First-principles data

[HSE06 on r²SCAN geometries] amorphous Ga-Zn-O with Ga:Zn = 2:1, Ga atom (neighbours O at 1.80, 1.86 and 1.92 Å; H at 1.65 Å; nearest metal Zn at 3.06 Å; 1.65 Å from the defect) at an O vacancy holding one H (charge +1; as H on metal; the missing O was bonded to 2 Ga and 1 Zn; nearest metals Zn at 1.9 Å, Ga at 2.0 Å, Ga at 2.5 Å, Ga at 3.1 Å and Ga at 3.2 Å) (remark: such values missed their lab check; a learned potential made the glass): quadrupole coupling C_Q of ⁷¹Ga = -22.3 MHz, field-gradient asymmetry η = 0.88
[HSE06 on r²SCAN geometries] amorphous In-Ga-Zn oxide (In:Ga:Zn = 1:4:1), Ga atom (bonded to 4 O at 1.78 to 1.93 Å), defect-free, quenched sample 5 (remark: such values missed their lab check; a learned potential made the glass): quadrupole coupling C_Q of ⁷¹Ga = -25.1 MHz